Computed values

* Th3HfO8 (space group Pm-3m): r2SCAN+rVV10 shear modulus G 90 GPa, Young's modulus E 238 GPa